Calculated properties

Compound & Symmetry & Case & Functional & Remark & Result \\
\hline
tetragonal La$_{4}$Cu$_{2}$O & I4/mmm, No. 139 & - & DFT-r2SCAN & - & a-axis lattice constant 4.991 Å; cell parameter along the c axis 14.37 Å \\
orthorhombic BeCd$_{2}$SeTe$_{2}$ & Imm2, No. 44 & (100) facet, d$_{slab}$ = 8.4 Å & DFT-PBEsol & - & ionization energy 5.22 eV \\
tetragonal HfMoO$_{4}$ & I4$_{1}$/amd, No. 141 & (110) facet, d$_{slab}$ = 5.3 Å & N12 & - & electron affinity (EA) 3.17 eV \\
tetragonal Y$_{3}$Te$_{2}$Se & I4/mmm, No. 139 & - & HISS & - & calculated E$_{gap}$ 0.00 eV \\
tetragonal ZrTa$_{2}$Nb$_{3}$ & P4/mmm, No. 123 & - & HSEsol & - & near-Fermi-level density of states (DOS, window half-width ≈ 0.2 eV) 1.245 states/eV per atom \\
orthorhombic VTe$_{5}$ & Cmcm, No. 63 & isolated sheet, 1-layer & DFT-PBEsol & doubtful: the k-mesh, or the interpolation on it, may be too coarse & WF 4.39 eV \\
orthorhombic La$_{4}$Y$_{4}$SnGe$_{3}$O$_{2}$ & Amm2, No. 38 & - & DFT-r2SCAN & - & near-Fermi-level density of states (DOS, window half-width ≈ 0.4 eV) 0.746 states/eV per atom; alloy formation enthalpy from the I4/mmm parent compounds La$_{2}$Y$_{2}$Sn$_{2}$O and La$_{2}$Y$_{2}$Ge$_{2}$O 7.408 meV atom⁻¹ \\
tetragonal HfTiTaPd & P4mm, No. 99 & - & rMS-RPBEl & - & near-Fermi-level density of states (DOS, window half-width ≈ 0.4 eV) 0.913 states/eV per atom \\
monoclinic MgBe$_{2}$Te$_{3}$ & Cc, No. 9 & gold at the beryllium position (site 1 of 2), substituted fraction x = 1/12 & DFT-PBEsol & doubtful: the moment doesn't fit the electron count, so bands are partly filled on this k-mesh & total magnetic moment per cell 0.706 μ_B; largest single-site spin moment (m$_{max}$) 0.102 μ_B \\
monoclinic CrGaSe$_{3}$ & P2$_{1}$/m, No. 11 & isolated sheet, 1-layer & HISS & - & electron affinity (EA) 4.51 eV \\
Cd2HgS2Se & I-4m2 & neutral Hg-on-Cd antisite, 30-atom cell & optB88-vdW & - & calculated largest energy gap near the Fermi level 0.206 eV; calculated HOMO-LUMO gap 0.206 eV \\
Ba2SrCaSe4 & P2/m & As substituting for Se (next to 3 Ba, 2 Ca and 1 Sr), 1 in 24 & DFT-PBEsol & - & substitutional energy 2.97 eV \\